When the initial uptake of MoO2Cl2 with no inhibitor on bare NiSi(010), in the setting Pnma, whose b is the shortest axis versus amorphous HfO2 with 6.7 OH per nm² (precursor at 10 Pa) is calculated with transition-state theory on optB88-vdW//r2SCAN+rVV10 (no better than guessing on published processes) (remark: r2SCAN+rVV10 missed its lab check on sticking probabilities; first steps on ideal surfaces, not a film's selectivity; one patch of a glass that a learned potential made; the slab has a lower form; this approach missed its lab check on selectivity; uptake on NiSi(010) may be too high), the log10 of the uptake rate on NiSi(010) over that on HfO2 (250 °C) is 0.0, the log10 of the uptake rate on NiSi(010) over that on HfO2 (400 °C) is 0.0 and the log10 of the uptake rate on NiSi(010) over that on HfO2 (550 °C) is 0.0.